Computed values

Mn4K2GeSe3 (Amm2) was studied in r²SCAN+rVV10, where its crystallographic density Dx equals 4.24 g cm⁻³ and its E_coh per atom equals 3.60 eV per atom.

Within DFT-PBE, PdYSb (P6_3mc) is found to have a formation enthalpy of -1.10 eV per atom.

ZnLiKO2 (C2/m) was studied in DFT-r2SCAN, where its bulk modulus B equals 68 GPa.

Co4O9P2Cl (C2) was studied in r²SCAN+U, where its theoretical energy gap equals 1.51 eV.